Computed values

cubic W (Im-3m, no. 229)
functional: HSE06
near-Fermi-level density of states (DOS, window half-width ≈ 0.4 eV): 0.319 states/eV per atom

tetragonal Ga3BP4 (P-4m2, no. 115), Ga-site Sn (Sn_Ga) (site 2 of 2), 1 in 12
functional: PBEsol
remark: doubtful
M_tot per cell: 0.138 Bohr magnetons
largest local spin magnetic moment μ_spin: 0.011 Bohr magnetons

(11-20)-oriented rhombohedral AgCrTe2 surface (R-3m, no. 166), 7.9 Å film
functional: LDA
spin polarization ratio near the Fermi energy: 72.60 %
largest local spin magnetic moment μ_spin: 3.730 Bohr magnetons

monoclinic CuRuBr6 (C2/m, no. 12), 2D slab, 1 layer
functional: r2SCAN+D3(BJ)
VBM depth below vacuum: 6.5 eV

tetragonal InGa4As2Sb3 (I-4m2, no. 119)
functional: PBEsol
G_VRH: 29.23 GPa
E_VRH: 74.37 GPa
elastic tensor component C11: 95.98 GPa
elastic tensor component C12: 26.76 GPa
elastic tensor component C13: 40.29 GPa
elastic tensor component C33: 83.29 GPa

rhombohedral Cd2Zn2Se3Te (R3m, no. 160), Cd-site Cu (Cu_Cd) (site 1 of 2), 1 in 8
functional: PBEsol
substitution energy E_sub: 1.3 eV

(001)-oriented monoclinic BaTiO3 surface (P2_1/m, no. 11), 12.6 Å film
functional: r2SCAN
calculated band gap Eg: 4.2 eV
experiment: bulk BaTiO3 (perovskite, P4mm): band gap = 3.3 eV (approximate)

tetragonal Y4Ag (I4/m, no. 87), Ag-site Au (Au_Ag), 1 in 5
functional: r2SCAN
a-axis lattice constant: 8.937 Å
cell parameter along the c axis: 3.684 Å
⟨dNN⟩ (dopant site, 8-fold coordination): 3.082 Å
change in cell volume per atom: -0.263 %

Pd6InSb (P-6m2), neutral Pd vacancy (site 1 of 2), 24-atom cell, from the pure elements
functional: HSE06
remark: doubtful: it includes the strain energy of another functional's geometry
defect formation enthalpy ΔHf: 1.2 eV

(110)-oriented tetragonal MgHfZrZn surface (P4mm, no. 99), 8.7 Å film
functional: r2SCAN+SOC
E_surf: 1.5 J/m^2

(100)-oriented tetragonal GaAl4As2Sb3 surface (I-4m2, no. 119), 6.3 Å film
functional: PBEsol
calculated band gap Eg: 0.0 eV

RhPd3Te6 (R3), neutral H interstitial, 30-atom cell, from the pure elements
functional: AM05
remark: doubtful: it includes the strain energy of another functional's geometry
defect formation enthalpy ΔHf: 0.4 eV

monoclinic CaCu6Al6 (C2/m, no. 12), neutral Al vacancy defect (Vac_Al) (site 2 of 3), 26-atom cell
functional: r2SCAN
near-Fermi-level density of states (DOS, window half-width ≈ 0.4 eV): 0.326 states/eV per atom

hexagonal Sc2Ru12P7 (P-6, no. 174), P-site Se (Se_P) (7-fold site), 1 in 14
functional: HSE06
near-Fermi-level density of states (DOS, window half-width ≈ 0.4 eV): 0.279 states/eV per atom

tetragonal Ca3Pd2Ag (P4/mmm, no. 123), neutral Pd vacancy defect (Vac_Pd), 24-atom cell, from the pure elements
functional: HSE06
remark: doubtful: it includes the strain energy of another functional's geometry
defect formation enthalpy ΔHf: 1.5 eV

tetragonal TiCoPtGa (I-4m2, no. 119)
functional: PET-OMat-S (machine-learned potential)
E_f: -0.7 eV/atom

LaPt4Zn6 (P-6m2), Ag substituting for Zn (11-fold site), 1 in 18
functional: r2SCAN
near-Fermi-level density of states (DOS, window half-width ≈ 0.4 eV): 0.350 states/eV per atom

tetragonal Ba3Tb2O5Cl2 (I4/mmm, no. 139)
functional: r2SCAN
largest local spin magnetic moment μ_spin: 5.833 Bohr magnetons

monoclinic AgGaP2S6 (C2, no. 5)
functional: rVV10
atomic volume: 21 Å^3/atom

rhombohedral Ta2VFe3 (R-3m, no. 166), vanadium-site W (W_V), 1 in 4
functional: r2SCAN
remark: doubtful
substitution energy E_sub: 0.8 eV

rhombohedral PtTe (R-3m, no. 166), Pt-site Cr (Cr_Pt), 1 in 14
functional: r2SCAN
near-Fermi-level density of states (DOS, window half-width ≈ 0.4 eV): 0.464 states/eV per atom
spin polarization ratio near the Fermi energy: -0.55 %
M_tot per cell: 2.893 Bohr magnetons
largest local spin magnetic moment μ_spin: 3.165 Bohr magnetons

Ti4P5 (I4/m)
functional: PBEsol
near-Fermi-level density of states (DOS, window half-width ≈ 0.4 eV): 0.449 states/eV per atom

(110)-oriented monoclinic Fe2Pd8Sb surface (C2/m, no. 12), 7.6 Å film
functional: PBEsol+DMFT
maximum PM-phase persistent d-shell moment: 3.088 Bohr magnetons
largest instantaneous d-shell magnetic moment: 3.176 Bohr magnetons

(10-11)-oriented trigonal Nd2O2S surface (P-3m1, no. 164), 9.0 Å film
functional: MACE-MPA-0 (machine-learned potential)
E_surf: 1.3 J/m^2

monoclinic ZrSeTe (Cm, no. 8), 2D slab, 1 layer
functional: r2SCAN+D3(BJ)
E_vac − E_CBM: 5.0 eV

Sc6Zr2Ag, (10-10) slab, about 15 Å thick (on the ordered crystal's own axes), with Y for the outermost Sc
functional: PBEsol
mean nearest-neighbor separation: 2.934 Å
thickness between the outermost atoms: 13.17 Å
first-neighbor distance from a substitutional site to the film's host atoms: 3.133 Å

(11-20)-oriented trigonal Ga3BN3P surface (P3m1, no. 156), 7.9 Å film
functional: vdW-DF2
remark: doubtful: it includes the strain energy of another functional's geometry
E_surf: 1.3 J/m^2

(10-10)-oriented rhombohedral Cs5CuSb2 surface (R-3m, no. 166), 9.2 Å film
functional: HSEsol
remark: doubtful: the k-mesh, or the interpolation on it, may be too coarse
E_vac − E_CBM: 1.4 eV

monoclinic TaMo2S3Se3 (Cm, no. 8)
functional: rVV10
atomic volume: 20 Å^3/atom

hexagonal TaNb3C2N2 (P-6m2, no. 187)
functional: PBEsol
near-Fermi-level density of states (DOS, window half-width ≈ 0.4 eV): 0.381 states/eV per atom

tetragonal La2Rh3GaSi4 (P-4m2, no. 115), neutral Rh vacancy defect (Vac_Rh) (5-fold site), 30-atom cell, from the pure elements
functional: TM
remark: doubtful: it includes the strain energy of another functional's geometry
defect formation enthalpy ΔHf: 2.3 eV

Ba2Y2Bi2S (I4/mmm), (100) surface, 5.2 Å film
functional: HSE12s
remark: doubtful: it includes the strain energy of another functional's geometry
E_surf: 0.6 J/m^2